Calculated properties

crystal & symmetry & system & method & remark & result \\
\hline
free-standing (110) slab of monoclinic (P21/c) HfO$_2$ with 8 cation layers & - & with 3 H2O taken up on each face per 38 Å² cell & r2SCAN+rVV10 & the same calculation in HSE06 missed its lab check; sensitive to the arrangement of H; the k-mesh can miss a band edge & ionization energy from the bulk VBM averaged over both surfaces 6.12 eV \\
gaseous PMe2(OMe) & - & - & PBE0-D3(BJ) & - & shortest P-C distance, centre to ligand 1.825 Å; largest P-C separation between central P and a ligand C 1.835 Å; r(P-O) between the central atom and the ligand 1.656 Å; intrinsic atomic orbital charge on the central P 0.81 e; QTAIM charge on the central P 1.82 e \\
a free-standing (001) film of 6 cation layers cut from brookite (Pbca) TiO2 & - & indexed on a 9.2 × 5.4 × 5.1 Å cell, with 2 HF taken up on each face per 50 Å² cell & r2SCAN+rVV10 & not checked against measurements & tensile (+) or compressive (−) surface stress along the cell's 5.44 Å axis 0.28 N/m; surface stress perpendicular to the 5.44 Å cell edge (tensile positive) -0.63 N/m; magnitude of the surface shear stress along the 5.44 Å cell edge 0.02 N/m \\
wurtzite AlN alloyed with B and Lu at 8.33% and 8.33% of the cation sites, respectively & - & stress-free, one quasi-random Al40B4Lu4N48 cell, single domain & r2SCAN meta-GGA & not checked against measurements & stiffness tensor element c$_{11}$ 357 GPa; stiffness tensor element c$_{12}$ 133 GPa; stiffness tensor element c$_{13}$ 119 GPa; stiffness tensor element c$_{33}$ 340 GPa; stiffness tensor element c$_{44}$ 109 GPa \\
the reaction TiH(NH)F* → TiHF* + NH* on N/Ti-terminated TiN(100) & - & - & RPBE//rev-vdW-DF2 & this method puts whole depositions too far uphill & reaction energy with each species adsorbed separately 2.01 eV \\
the gas-phase ligand exchange MoH2Cp2 + BCl3 → MoHCp2Cl + BHCl2 & - & - & transition-state theory with Eckart tunneling on PW6B95-D3(BJ)//ωB97X-D3(BJ) & not checked against measurements & common logarithm of the high-pressure limiting rate coefficient in cm³ molecule⁻¹ s⁻¹ at 100 °C -19.6; common logarithm of the high-pressure limiting rate coefficient in cm³ molecule⁻¹ s⁻¹ at 200 °C -18.7; common logarithm of the high-pressure limiting rate coefficient in cm³ molecule⁻¹ s⁻¹ at 300 °C -18.1; common logarithm of the high-pressure limiting rate coefficient in cm³ molecule⁻¹ s⁻¹ at 400 °C -17.7 \\
one Li interstitial in carbon-doped oxide (SiCOH) with one in four bridges being CH$_2$ & - & charge +1, Fermi level at mid-gap, mean over cells' lowest sites & HSE06 on r2SCAN geometries & not checked against measurements; the glass is a bond-switching model & solution energy relative to a free Li atom -2.79 eV \\
OsAl & No. 221 & N interstitial defect & LAK + defect scattering theory & not checked against measurements; spin-orbit coupling would change it & residual resistivity increase per at.% of defects, dilute limit 3.85 μΩ cm per at.% \\
CO adsorbed on Ru(10-11) & - & 0.93 nm² cell & RPBE//rev-vdW-DF2 & a forced packing, past saturation & average binding energy per adsorbate at 16.2 per nm², with negative meaning bound -0.64 eV \\
[Cu(H$_2$O)$_4$]^+ + C$_3$H$_5$NO$_2$S^2- = [Cu(C$_3$H$_5$NO$_2$S)(H$_2$O)]^- + 3 H$_2$O (aqueous) & - & ligand, in any protonation state: L-cysteinate & ωB97M-V/C-PCM//B3LYP-D4 with no outer waters & the same calculation in ωB97M-V/SMD missed its lab check & common logarithm of the equilibrium binding constant at 25 °C 21.8 \\
a-In–Ga–Zn–O with cation ratio In:Ga:Zn = 3:1:2 & - & Zn atom (neighbours O at 1.94, 2.01, 2.02 and 2.15 Å; nearest metal In at 3.02 Å; 2.1 Å from the defect) at an O vacancy (charge +1; the missing O was bonded to 1 In, 2 Ga and 1 Zn; nearest metals In at 1.8 Å, Ga at 2.1 Å, Zn at 2.1 Å, Ga at 2.2 Å and In at 3.8 Å) & LAK on r2SCAN geometries & not checked against measurements; a learned potential made the glass; it may ionize in a larger cell; the isotropic part lacks core polarization; this form is never the stable one in HSE06 & ⁶⁷Zn isotropic hf coupling 9.1 MHz; ⁶⁷Zn HFC tensor principal value of least magnitude 7.8 MHz; ⁶⁷Zn HFC tensor principal value of intermediate magnitude 8.4 MHz; largest-magnitude principal value of the ⁶⁷Zn hyperfine tensor 11.1 MHz \\
indium gallium oxide (amorphous, 3 In per 1 Ga) & - & In atom (neighbours O at 2.15, 2.18, 2.23, 2.24, 2.27 and 2.36 Å; nearest metal Ga at 3.22 Å; 2.99 Å from the defect) at interstitial H (charge +1; as a hydroxyl; nearest metals In at 2.6 Å, In at 2.7 Å, In at 2.8 Å, In at 2.9 Å and In at 3.0 Å) & LAK ΔSCF on r2SCAN geometries & not checked against measurements; a learned potential made the glass; includes a lasting rearrangement of the glass; without the cell's charged background, about 0.2 eV higher per unit of positive charge & indium 3d core-level binding energy minus its mean value in the film without defects 0.59 eV \\
HfO$_2$ (amorphous) contacted on both sides by TaN(001) & - & model's 12 Hf atoms bonded to six O in the amorphous HfO2 in a stack & PBEsol on r2SCAN geometries & atoms' shifts narrowly missed their lab check; one small model of the interface; the shift's zero is unsure by a few tenths of an eV; the frozen core made Hf's shifts 21% too large in test molecules & average Hf 4f binding energy shift without final-state screening, with zero at the mean line in amorphous HfO$_2$ at a distance of 3 to 5.5 Å from the metal -0.16 eV; lowest hafnium 4f core-level binding-energy shift (initial state) from the average over the amorphous HfO$_2$ region 3 to 5.5 Å from the metal -0.74 eV; maximum initial-state ΔE$_B$(Hf 4f) relative to the mean E$_B$ at 3–5.5 Å from the metal in amorphous HfO$_2$ 0.34 eV \\
amorphous InGaZnO4 (cooled at 270 K/ps) & - & In atom (bonded to 5 O; 3.98 Å from the defect) at interstitial H (charge -1; as a hydroxyl; nearest metals Zn at 2.5 Å, In at 2.5 Å, In at 2.7 Å, Zn at 2.7 Å and Zn at 2.8 Å) & r2SCAN meta-GGA & such values missed their lab check, which had only other elements; a learned potential made the glass; the structure isn't a minimum in HSE06; it may ionize in a larger cell; metals trap two of the electrons, and in HSE06 such forms are almost never as stable as charge +1; includes a lasting rearrangement of the glass & C_Q (e²qQ/h) of ¹¹⁵In -121 MHz; EFG asymmetry parameter η 0.47 \\
SiHOCH3 adsorbed on Si-terminated NbSi2(10-12) & - & - & rev-vdW-DF2 & the surface itself rearranges & adsorbate net charge from Bader charge analysis -0.25 e; ΔΦ$_{ads}$ at an area of 1.53 nm² per adsorbate -0.27 eV; top harmonic vibrational frequency of the adsorbed species 3025 cm-1 \\
low-cristobalite SiO$_2$(101) (single-silanol coverage: 4.9 nm⁻²) & - & gain peak (mostly the umbrella of CH3 bonded to Ga) in the infrared difference spectrum (after less before, reacting groups only, field normal to the surface, 20 cm-1 line width) of the step O-H* + GaMe3 → O-GaMe2* + CH4, 1.6 nm² cell & r2SCAN+rVV10 & such values missed their lab check in r2SCAN+rVV10; the product may have lower forms & vibrational frequency in the harmonic approximation 1230 cm-1 \\
a-In–Ga–Zn–O with cation ratio In:Ga:Zn = 2:2:1 & - & O atom (bonded to 2 In and 1 Ga at 1.87 to 2.15 Å), defect-free, quenched sample 2 & r2SCAN meta-GGA & such values missed their lab check; a learned potential made the glass & ¹⁷O QCC (C_Q) 6.15 MHz; EFG asymmetry parameter η 0.78 \\
the gas-phase dissociative ionization e⁻ + W(C2H4)(CO)5 → W(CO)5 + C2H4⁺ + 2 e⁻ & - & - & B2GP-PLYP-D3(BJ)//ωB97X-D3(BJ) & not checked against measurements & minimum energy thermochemically required for the reaction at 0 K 11.77 eV \\
aqueous cleavage of the Si-N bond of Si(NH2)3-NH2 (a cluster model of silicon nitride) by NH2OH (by its O) & - & 3 further explicit waters, etchant at 1 mol/L, associative path & ωB97M-V/SMD//B3LYP-D4 & this method missed its lab check & G(reactant complex) − G(separated reactants) at 25 °C 13.6 kJ mol⁻¹; Gibbs free energy of the first transition state (Si-O bond formation) relative to the separated reactants at 25 °C 63.3 kJ mol⁻¹; free energy of the adduct intermediate relative to the isolated reactants at 25 °C -0.6 kJ mol⁻¹; ΔG‡(TS2) with respect to the separated reactants for Si–N bond scission at 25 °C 3.8 kJ mol⁻¹; G(product complex) − G(separated reactants) at 25 °C -42.7 kJ mol⁻¹ \\
aqueous C4H6NO4⁻ & - & singlet, protonated at amine N; ligand, in any protonation state: L-aspartate & B3LYP-D4/C-PCM with no outer waters & - & N-H bond distance (most positive H) 1.026 Å; ZPE correction 292.3 kJ mol⁻¹ \\
electron-impact fragmentation of Si(GeH$_3$)F$_3$ gas into the anion SiF$_3$⁻ and the cation GeH$_3$⁺ & - & - & CCSD(T)//ωB97X-D3(BJ) & not checked against measurements & minimum energy thermochemically required for the reaction at 0 K 9.01 eV \\
diamond cubic elemental silicon & - & vacancy neighboring a H interstitial defect, charge -1, spin 1, about C3v symmetry & DD-PBE0 on HSE06 geometries & such values missed their lab check; the ground state is unsure; not corrected for spin contamination & ZFS parameter D (spin-spin only) 663 MHz; spin-spin ZFS parameter abs(E$_{SS}$) 0.00 MHz \\
gas-phase abstraction MoO2(acac)2 + H → MoO2(CH3C(O)CHC(CH2)O)(acac) + H2 & - & acac: acetylacetonate & ωB97X-D3(BJ) & - & net atomic charge of Mo in the first product by Hirshfeld partitioning 0.92 e; internuclear distance R(H–H) of the bond created in the second product 0.76 Å; Mayer bond order of the new H-H bond in the second product 1.00 \\
amorphous In-Ga-Zn oxide (In:Ga:Zn = 1:3:6) & - & O atom (neighbours Ga at 1.84 Å (which has 4 O), Ga at 1.88 Å (4 O), Zn at 1.98 Å (4 O); 3.63 Å from the defect) at an O vacancy (charge 0; the missing O was bonded to 2 Ga and 1 Zn; nearest metals Ga at 1.3 Å, Ga at 1.3 Å, Zn at 3.0 Å, Zn at 3.0 Å and Zn at 3.5 Å) & LAK on r2SCAN geometries & such values missed their lab check; a learned potential made the glass; includes a lasting rearrangement of the glass & ¹⁷O QCC (C_Q) 5.33 MHz; EFG asymmetry parameter η 0.67 \\